DFT results

- BaFeO₂H (P4/mmm): DFT (PBEsol) c13 79.60 GPa, c33 184.6 GPa, c44 88.54 GPa, largest atomic spin magnetic moment 2.509 μ_B, Hill-averaged Poisson ratio 0.225, longitudinal sound speed in the polycrystalline material 6.014 km/s